PET-OMat-S+D3(BJ) (machine-learned potential) predicts that Ta2Br5Cl3 (space group Cm) has a K$_0$ of 17 GPa.
DFT-PBE gives LiPdAgIn (space group F-43m) (remark: doubtful: it includes the strain energy of another functional's geometry) a formation energy of -0.38 eV per atom.
DFT-r2SCAN gives NaZnSb (100) (space group P4/nmm) (d$_{slab}$ = 8.8 Å) an avg. NN distance r$_{NN}$ of 2.820 angstrom, an extent of the slab's atomic coordinates along the surface normal of 6.824 angstrom and a minimum atomic pair distance r$_{min}$ of 2.604 angstrom.
MACE-MPA-0 (machine-learned potential) gives Ga$_2$NAs (11$\bar{2}$0) (space group P3m1) (d$_{slab}$ = 9.0 Å) an E$_{surf}$ of 0.13 J/m².
DFT-r2SCAN gives Cd3Se2Te (space group Cmc21) a unit-cell parameter a of 13.31 angstrom, a lattice parameter b of 7.675 angstrom and a c-axis lattice parameter of 7.249 angstrom.
HSE06@PBE gives HfGeO$_4$ (100) (space group Cmmm) (d$_{slab}$ = 13.0 Å) a valence band maximum below the vacuum level of 9.23 eV.
DFT-PBE gives a two-dimensional crystal of beta-HfNI (layer count 1) an electron affinity χ of 3.89 eV.
AM05 gives the neutral V$_{Te}$ defect in chalcopyrite AgInTe$_2$ (32-atom cell, chemical potentials of the pure elements) (remark: doubtful: it includes the strain energy of another functional's geometry) an E$_f$ of 1.78 eV.